DFT results

With HSE06, we obtain for BeMg3SeTeS2 [Cm] (under uniaxial strain of +0.8% in the [010] direction) a calculated smallest valence-to-conduction band gap at the same k-point of 3.464 eV.